{"formula": "La2AgAu4Ga3", "sg": "P-4m2, no. 115", "xc": "r2SCAN meta-GGA", "B_0 [GPa]": 97}
{"formula": "Sc5Mg4Pt4", "sg": "I4/m", "xc": "r2SCAN meta-GGA", "absorption cross section per particle volume (C_abs/V) for a small sphere immersed in water, 400 to 700 nm [μm²/μm³]": 21, "absorption cross section per particle volume (C_abs/V) for a small sphere immersed in water, 700 to 1350 nm [μm²/μm³]": 5.9}
{"formula": "SrSbO2F", "sg": "P2_1/m, no. 11", "case": "Mössbauer hyperfine parameters of 121Sb", "xc": "r2SCAN meta-GGA", "Sb Mössbauer shift δ (w.r.t. InSb) [mm/s]": -2.46, "Sb quadrupole coupling constant [mm/s]": 17.84, "antimony electric field gradient (V_zz) [×10²¹ V/m²]": -40.7, "EFG asymmetry parameter η at the Sb site": 0.48}
{"formula": "La4PS3", "sg": "I4/mmm, no. 139", "xc": "r2SCAN+rVV10", "B_0 [GPa]": 85}